First-principles data

Rh [No. 225], freestanding (110) thin film (t = 0.94 nm), 7 atomic layers, 300 K, current along [1-10] | PBEsol + non-self-consistent spin-orbit coupling on rescaled r2SCAN geometries (remark: not checked against measurements; functionals differ widely on its moments) | ballistic electrical conductance per unit width with a rigid -0.2 eV shift of the Fermi level: 19.9 G₀/nm | ballistic electrical conductance per unit width with a rigid -0.1 eV shift of the Fermi level: 20.9 G₀/nm | ballistic electrical conductance per unit width with a rigid +0.1 eV shift of the Fermi level: 20.3 G₀/nm | ballistic electrical conductance per unit width with a rigid +0.2 eV shift of the Fermi level: 19.8 G₀/nm
Ge dangling bond back-bonded to two Ge and one O near the SiO2/Ge(001) interface, 0.6 Å into the Ge from interface 1, total charge 0, reaction: Ge-H → bare Ge + H in a nearby bond | RPBE (remark: one path at one site in one model; not checked against measurements) | forward activation energy: 1.58 eV | backward barrier: 0.61 eV | reaction energy, ΔE: 0.97 eV
H/Si(100)-(2×1) (1 ML, one H per dimer atom), C atom (in CH3; bonded to 3 H, and to Si of the surface) of reacted ZnMe2 (split into CH3Zn (on Si) and CH3 (on Si)), coverage 0.85 per nm² | r2SCAN ΔSCF on r2SCAN+rVV10 geometries (remark: its lab check passed, but had no case like this; other products may be lower) | C 1s XPS binding energy referred to the vacuum level of the surface before adsorption and calibrated to a single measured peak: 289.01 eV
In-Ga-Zn oxide (amorphous, 1:1:2 metal atomic ratio), O atom (neighbours Zn at 1.92 Å (which has 4 O), Zn at 1.97 Å (6 O), In at 2.12 Å (5 O), Ga at 2.17 Å (6 O); 2.95 Å from the defect) at an O vacancy (charge 0; the missing O was bonded to 1 In, 1 Ga and 2 Zn; nearest metals Zn at 1.8 Å, Ga at 2.1 Å, In at 2.5 Å, Zn at 2.6 Å and Zn at 2.9 Å) | r2SCAN with a full core hole (remark: such values missed their lab check; a learned potential made the glass) | E_onset(with defect) − E_onset(without defect) for the same atom's O K-edge absorption: -0.74 eV | O K-edge XAS centroid shift vs. the same atom in the defect-free structure: 0.03 eV